AgBa₂Ga₄Pd₃ (No. 115) was studied in DFT-r2SCAN, where its interband ε2 at 3 eV equals 5.5 and its interband ε2 at 5 eV equals 4.6.